1. carbon-bridged OSG (SiCOH) with bridging CH₂:O = 1:3 (model Si₃₂C₁₆O₄₈H₃₂), reaction Si-C + HCl → Si-Cl + H-C of one molecule with one Si-C bond, attack on Si bonded to 2 O and 2 C, cleaving one 1.87 Å bond to C that carries 2 H and 2 Si, at 109°, 110° and 111° to that bond, site chosen for low TS energy: r²SCAN+rVV10 (remark: the glass is a bond-switching model) ZPE correction to the energy of the unreacted molecule next to the bond (relative to the free gas and bare glass) 0.06 eV, ZPE(TS) − ZPE(free gas) − ZPE(empty glass) 0.04 eV, zero-point energy correction to the reaction energy (relative to the free gas and the empty glass) 0.17 eV